LiGaC4N4 (P-43m, No. 215)
functional: HSE06
bulk modulus K: 26 GPa

WTiO4 (Pnna, No. 52)
functional: CHGNet 0.3.0 (machine-learned potential)
bulk modulus K: 175 GPa

Ti2CoAl (I4/mmm, No. 139)
functional: PET-OMat-S (machine-learned potential)
bulk modulus K: 129 GPa

PbSn4CdSe6 (P2/m, No. 10)
functional: PET-OMat-S (machine-learned potential)
bulk modulus K: 47 GPa

IrCo2RuSi4 (Pmmm, No. 47)
functional: PET-OMat-S (machine-learned potential)
bulk modulus K: 219 GPa

LuZn4 (I4/mmm)
functional: PET-OMAD-S (machine-learned potential)
bulk modulus K: 82 GPa

TiNbSb (I4mm)
functional: PET-OMat-S (machine-learned potential)
bulk modulus K: 132 GPa

LiH2OCl (Pmma)
functional: PBEsol
bulk modulus K: 31 GPa

hcp Cu
functional: EAM (force field)
bulk modulus K: 143 GPa
experimental value: Cu (fcc, Fm-3m): bulk modulus = 140 GPa

SrPdIrAl5 (Imm2, No. 44)
functional: HSE06
bulk modulus K: 77 GPa

CsRbCaFeH6 (P3m1)
functional: PBEsol
bulk modulus K: 16 GPa

YTlSeTe (P-6m2)
functional: r2SCAN
bulk modulus K: 38 GPa

Pd6SiSb (P4/mmm, No. 123)
functional: MACE-MPA-0 (machine-learned potential)
bulk modulus K: 157 GPa

Lu2Pt2In (P4/mbm, No. 127)
functional: r2SCAN
bulk modulus K: 116 GPa

YS2 (P21/c, No. 14)
functional: PET-OMat-S (machine-learned potential)
bulk modulus K: 77 GPa

CoGe2 (I4/mmm)
functional: r2SCAN
bulk modulus K: 132 GPa